| Crystal | Symmetry | System | Theory | Remark | CQ(¹⁴N) [MHz] | Local spin population from Voronoi analysis [electrons] |
|---|---|---|---|---|---|---|
| h-BN | - | (Al_B + Si_B) complex, at the measured lattice, charge 0, spin 1/2, about C1 symmetry, nucleus: N with 2 B at 1.42 to 1.44 Å and 1 Si at 1.70 Å, 1.7 Å from the atom with the most spin | r2SCAN on HSE06 geometries | - | -1.03 | 0.051 |
| wurtzite AlN | No. 186 | (B_Al + N_i) complex, charge +1, spin 1, about Cs symmetry, nucleus: N with 1 N at 1.27 Å and 2 Al at 1.89 Å, part of the defect, 1.27 Å from the atom with the most spin | r2SCAN on HSE06 geometries | the ground state is unsure | -1.91 | 0.724 |
| hexagonal GaN | - | Rh_Ga center, charge 0, spin 1, about C3v symmetry, nucleus: N with 4 Ga at 1.94 to 1.95 Å, 4.93 Å from the atom with the most spin, mean of 6 alike | r2SCAN on HSE06 geometries | - | -0.18 | 0.013 |